We ran rev-vdW-DF2 on AlH2(hfac) adsorbed on Al/Cu-terminated η2-CuAl(001) (axes b < c < a) (hfac: hexafluoroacetylacetonate) (remark: this method missed its lab check on binding energies) and found that its Gibbs free energy change on adsorption (harmonic) at 200 °C and 10 Pa is -1.87 eV, its Gibbs free energy change on adsorption (harmonic) at 300 °C and 10 Pa is -1.55 eV and its Gibbs free energy change on adsorption (harmonic) at 400 °C and 10 Pa is -1.24 eV.
We ran rev-vdW-DF2 on SiBr2I2 adsorbed on Si-terminated ZrSi2(021) (axes c < a < b) (remark: this method missed its lab check on binding energies; some starts fell apart, so it may be short-lived) and found that its Gibbs free energy change on adsorption (harmonic) at 200 °C and 10 Pa is 0.46 eV, its Gibbs free energy change on adsorption (harmonic) at 300 °C and 10 Pa is 0.73 eV and its Gibbs free energy change on adsorption (harmonic) at 400 °C and 10 Pa is 0.99 eV.
When a SiI3N(CH3)2 surface species on C54-TiSi2(131) with Si and Ti in the outermost layer (axis lengths a < b < c) is calculated with optB88-vdW//rev-vdW-DF2 (remark: the same calculation in rev-vdW-DF2 missed its lab check on binding energies; an adsorbed state has a lower form, perhaps behind a barrier; some starts fell apart, so it may be short-lived), the Gibbs free energy change on adsorption (harmonic) at 200 °C and 10 Pa is -0.54 eV, the Gibbs free energy change on adsorption (harmonic) at 300 °C and 10 Pa is -0.25 eV and the Gibbs free energy change on adsorption (harmonic) at 400 °C and 10 Pa is 0.03 eV.
When AlCl3 surface species on a Ni2Al3(10-11) slab with aluminum termination is calculated with optB88-vdW//rev-vdW-DF2 (remark: the same calculation in rev-vdW-DF2 missed its lab check on binding energies), the Gibbs free energy change on adsorption (harmonic) at 200 °C and 10 Pa is -1.40 eV, the Gibbs free energy change on adsorption (harmonic) at 300 °C and 10 Pa is -1.15 eV and the Gibbs free energy change on adsorption (harmonic) at 400 °C and 10 Pa is -0.91 eV.
We ran rev-vdW-DF2 on cyclo-CH(SiI3)CHCHCHCH_ads at the Si/Ti-terminated Ti5Si3(0001) surface (remark: this method missed its lab check on binding energies; the program warned about an electronic state; some starts fell apart, so it may be short-lived) and found that its Gibbs free energy change on adsorption (harmonic) at 200 °C and 10 Pa is -0.99 eV, its Gibbs free energy change on adsorption (harmonic) at 300 °C and 10 Pa is -0.67 eV and its Gibbs free energy change on adsorption (harmonic) at 400 °C and 10 Pa is -0.35 eV.
When Al/Ru-terminated RuAl(110) with adsorbed AlHF2 is calculated with r2SCAN+rVV10//rev-vdW-DF2 (remark: the same calculation in rev-vdW-DF2 missed its lab check on binding energies; the slab's lower magnetic state isn't used), the Gibbs free energy change on adsorption (harmonic) at 200 °C and 10 Pa is -1.80 eV, the Gibbs free energy change on adsorption (harmonic) at 300 °C and 10 Pa is -1.55 eV and the Gibbs free energy change on adsorption (harmonic) at 400 °C and 10 Pa is -1.30 eV.
When Al(N(CH3)2)2(Me-amd) adsorbed on Al-terminated θ-CuAl2(001) (Me-amd: N,N'-dimethylacetamidinate) is calculated with optB88-vdW//rev-vdW-DF2 (remark: the same calculation in rev-vdW-DF2 missed its lab check on binding energies), the Gibbs free energy change on adsorption (harmonic) at 400 °C and 10 Pa is 0.06 eV.
When CH3 surface species on a NiAl(100) slab with aluminum termination is calculated with RPBE//rev-vdW-DF2 (remark: the same calculation in rev-vdW-DF2 missed its lab check on binding energies), the Gibbs free energy change on adsorption (harmonic) at 200 °C and 10 Pa is -1.15 eV, the Gibbs free energy change on adsorption (harmonic) at 300 °C and 10 Pa is -0.93 eV and the Gibbs free energy change on adsorption (harmonic) at 400 °C and 10 Pa is -0.71 eV.